| crystal | symmetry | system | functional | remark | result |
|---|---|---|---|---|---|
| reaction SiH3CH3* → CH3* + SiH3* on Ni-terminated δ-Ni2Si(100) (axes b < a < c) precovered with 2.9 CH2CHCH2 per nm² | - | supercell area of 1.05 nm² | optB88-vdW//rev-vdW-DF2 | the same calculation in rev-vdW-DF2 missed its lab check on clean surfaces' barriers; the layer rearranges into a higher form than its reference, and a lower one may exist; the barrier may be too high, as the path starts above the reactants' lowest state; an earlier saddle may be higher | activation energy (E$_a$) relative to the adsorbed reactant state 1.26 eV; activation energy of the reverse reaction from the separately adsorbed products 0.85 eV |
| bare Ge(100), with buckled dimers (p(2×2)) | - | reaction TiCl3* → TiCl2* + Cl* (further dissociation; following TiCl4 → TiCl3* + Cl*; the grafted Ti is bonded to two Ge of the surface), 1.28 nm² cell | rev-vdW-DF2//r²SCAN+rVV10 | not checked against measurements; a spin crossing wasn't calculated; a state may be no true minimum | energy barrier of the reverse step 0.30 eV |
| a-InGaO (In:Ga = 1:2) | - | O atom (bonded to 2 In and 2 Ga; 3.06 Å from the defect) at an O vacancy (charge +2; the missing O was bonded to 2 Ga; nearest metals Ga at 2.2 Å, Ga at 2.7 Å, Ga at 2.9 Å, In at 3.4 Å and In at 3.5 Å) | r2SCAN | not checked against measurements; a learned potential made the glass; without the cell's charged background, about 0.2 eV higher per unit of positive charge; with the core hole its sign may differ | initial-state O 1s core-level binding energy shift relative to the O average in the defect-free film 0.79 eV; defect-induced initial-state shift in the O 1s binding energy of the same atom 0.15 eV |
| isolated slab with 6 metal-atom layers built from bulk ferroelectric Pca21 ZrO$_2$ in the (001) orientation | - | polar axis along c, 1×2 supercell (53 Å²) with 2 OH⁻ adsorbed on the positive surface and 2 H⁺ on the negative, 1 Hf substituting for Zr in the positive surface's outermost cation layer | r²SCAN+rVV10 | not checked against measurements; sensitive to the arrangement of H; the k-mesh can miss a band edge | ionisation energy of the positively polarised face 6.86 eV; ionization potential of the negatively polarized surface 5.89 eV; electron affinity E$_{vac}$ − E$_C$ on the side with positive bound polarization charge 2.70 eV; electron affinity χ of the negatively poled surface 1.73 eV; computed E$_{gap}$ (counting any surface states) 4.15 eV |
| hydroxylated wurtzite ZnO(0001) (5.6 bridging OH/nm²) | - | Sn atom (in C2H7O3Sn; bonded to 3 O, and to 2 O of the surface) of the adsorbed product of the step O-Sn(OMe)3* + H2O → O-Sn(OH)(OMe)2* + MeOH (earlier: Sn(OMe)4 monomer binds at O-H and loses OMe as MeOH), θ = 0.92 nm⁻² | PBEsol ΔSCF on r²SCAN+rVV10 geometries | not checked against measurements; the slab has an unscreened polarization field; the product may have lower forms | core-level Sn 3d5/2 binding-energy shift (relative to Sn bonded to 4 O in gaseous Sn(OMe)4) -3.14 eV |
| HfO$_2$ with an interfacial layer of SiO$_2$ on Si$_{0.75}$Ge$_{0.25}$(001) strained to match silicon | - | Si atom (bonded to 3 Si at 2.35 to 2.39 Å; 2.1 Å from the defect's centre; 3.0 Å into the Si0.75Ge0.25 from the Si0.75Ge0.25/SiO2 interface at the channel's upper face) at a Si vacancy (charge -2; 1.7 Å into the Si0.75Ge0.25 from the Si0.75Ge0.25/SiO2 interface at the channel's upper face) in a stack | r²SCAN ΔSCF on HSE06 geometries | atoms' shifts narrowly missed their lab check; one small model of the interface; the alloy is an ordered stand-in; atoms move off their sites; the frozen core made Si's shifts 12% too large in test molecules | E$_B$(Si 2p, with defect) − E$_B$(Si 2p, same atom without defect) -1.60 eV |
| gaseous GaO2 | - | name: gallium dioxide | binary-encounter-Bethe (BEB) theory on G0W0 levels//ωB97X-D3(BJ) | this method missed its lab check | maximum total electron ionization cross section σ$_{max}$ 6.29 Å² |
| quartz (SiO$_2$) | P3$_2$21 | Mg dopant on a Si site next to an Al dopant on a Si site, most stable geometry for each charge state | r2SCAN | the pair may not be bound; not checked against measurements | charge-state -2 relaxation volume, Fermi level pinned to the valence band edge 22.8 Å3; relaxation volume at charge -2, Fermi level at the bottom of the conduction band -7.1 Å3 |
| Janus WSSe homobilayer with atomic sequence Se-W-S-S-W-Se and stacking sequence AbA BcB from bottom to top | - | compressed along the stacking direction at 4 GPa, stacking written bottom first, anions in caps | optB86b-vdW | not checked against measurements | E$_{VBM}$ − E$_{vac}$ (top side) -4.497 eV; E$_C$ − E$_{vac}$,top -3.650 eV |
| a-GaZnO (Ga:Zn = 1:2) | - | O atom (bonded to 1 Ga and 3 Zn; 2.89 Å from the defect) at an O vacancy (charge +2; the missing O was bonded to 1 Ga and 3 Zn; nearest metals Zn at 2.3 Å, Zn at 2.8 Å, Zn at 3.3 Å, Zn at 3.3 Å and Zn at 3.6 Å) | LAK on r²SCAN geometries | such values missed their lab check; a learned potential made the glass; includes a lasting rearrangement of the glass | NQCC C_Q for ¹⁷O 2.30 MHz |
| bare anatase TiO2(101) | - | W atom (bonded to 6 C) of intact adsorbed W(CO)6, coverage 0.86 per nm² | r²SCAN ΔSCF on r²SCAN+rVV10 geometries | its lab check passed, but had no case like this; its calibration, in a metal, may not carry over; less sure for a transition metal in a compound | binding energy E$_b$ of the tungsten 4f7/2 level with respect to the vacuum level of the surface without adsorbates (calibrated to one measured line) 37.86 eV |
| *CH$_2$NH → *CH$_2$N + *H on the Al/Ru-terminated RuAl(110) facet | - | - | optB88-vdW//rev-vdW-DF2 | the same calculation in rev-vdW-DF2 missed its lab check | activation energy (E$_a$) relative to the adsorbed reactant state 0.61 eV; transition-state energy relative to the gas-phase reactant -1.20 eV |
| amorphous In-Ga-Zn oxide (In:Ga:Zn = 5:1:6) | - | In atom (neighbours O at 1.99, 2.03, 2.07 and 2.16 Å; nearest metal Zn at 3.16 Å; 2.38 Å from the defect) at an O vacancy (charge +2; the missing O was bonded to 3 In and 1 Ga; nearest metals In at 2.4 Å, In at 2.5 Å, Ga at 2.6 Å, In at 2.8 Å and Zn at 3.4 Å) | r2SCAN | such values missed their lab check, which had only other elements; a learned potential made the glass | ¹¹⁵In C_Q 286 MHz; electric field gradient asymmetry parameter 0.89 |
| a-InZnO (In:Zn = 1:3) | - | O atom (bonded to 4 Zn; 3.11 Å from the defect) at interstitial H (charge +1; as a hydroxyl; nearest metals Zn at 2.2 Å, Zn at 2.5 Å, In at 2.7 Å, In at 2.8 Å and Zn at 2.8 Å) | HSE06 on r²SCAN geometries | such values missed their lab check; a learned potential made the glass | NQCC C_Q for ¹⁷O 2.08 MHz |
| SnSSe (S-Sn-Se from the bottom) on PtSe$_2$ bilayer sliding from AbC AbC to AbC BcA stacking | - | stacking listed bottom to top, anions in uppercase, layers strained to a common in-plane lattice constant | r²SCAN+rVV10 | not checked against measurements | lattice constant 3.711 Å; biaxial strain in the PtSe$_2$ layer 0.63 %; biaxial strain imposed on the SnSSe (S-Sn-Se from the bottom) layer -0.69 %; absolute electrostatic potential step across an isolated SnSSe layer on this lattice 0.303 V; change in the electrostatic potential step (top vacuum minus bottom vacuum) -66.2 mV; 2D ferroelectric polarization (half the magnitude of the out-of-plane dipole change per area on switching) 0.293 pC/m |
| O_i near the SiO$_2$/4H-SiC(11$\bar{2}$0) interface | - | d = 0.8 Å into a-SiO$_2$ (interface 1), coordination 2 Si for charge 0 and 2 Si for charge -2, Fermi level at the 4H-SiC valence-band maximum, μ from O$_2$ molecules | HISS | one site in one model; its rebonding leaves an atom further out short of a bond; its depth differs with its charge; not checked against measurements | defect formation energy E$_f$ for q = -1 1.40 eV |